Crystal	Symmetry	System	Method	Remark	Result
indium monosulfide	-	Ge dopant on an In site (Ge_{In}) in a sheet, substituted fraction x = 1/18	HSE12s	-	electron affinity 4.57 eV
ZnMg₂SSe₂ (100) surface	Cmc2₁	12.3 Å thick layer	HISS+SOC	-	valence band maximum below the vacuum level 7.01 eV
HfBr2I2	P2/c	-	r2SCAN+D3(BJ)	-	lattice parameter a 7.097 Å; b 7.924 Å; unit-cell parameter c 6.995 Å
AlCoTi (001) surface	Cmcm	8.0 Å thick layer	GGA-PBEsol	-	work function Φ 4.20 eV
ZnCsAs	C2/m	P dopant on an As site (P_{As}), substituted fraction x = 1/12	HSE	-	computed maximum gap around the Fermi energy 1.693 eV; computed highest occupied to lowest unoccupied eigenvalue gap 1.693 eV
La₅Si₃O	P6₃/mcm	S dopant on an O site (S_{O}), substituted fraction x = 1/4	r²SCAN	-	electronic density of states near the Fermi level (within about 0.4 eV) 0.558 states/eV per atom
TaWN	P3m1	(11-20) surface, 6.1 Å film	GGA-PBEsol	-	E_surf 2.52 J/m2
Au₃Rb₂CsAs₂	C2/m	-	GGA-PBEsol	-	absorption edge at α = 10 μm⁻¹ 1.748 eV; reflectance (589 nm) 41.12 %; n(589 nm) 3.956; Im(ñ) at 589 nm 1.520; n(193 nm) 1.328; Im(ñ) at 193 nm 1.262
VW₃S₆Se₂	Imm2	-	mBEEF	-	electronic density of states near the Fermi level (within about 0.4 eV) 0.302 states/eV per atom
GaInAg₂Se₂Te₂ (100) surface	C2	6.2 Å thick layer	r2SCAN+D4	doubtful: the cells may differ in a second way, such as a distortion that only some of them made, so their differences needn't come from the stated change	valence band maximum below the vacuum level 5.52 eV
Bi₂Hg	P-3m1	-	rVV10	-	electronic density of states near the Fermi level (within about 0.2 eV) 0.314 states/eV per atom
Au₂Sc₂Mg (100) surface	P4/mbm	19.1 Å thick layer	GGA-PBEsol	doubtful: the cells may differ in a second way, such as a distortion that only some of them made, so their differences needn't come from the stated change	electronic density of states near the Fermi level (within about 0.2 eV) 0.749 states/eV per atom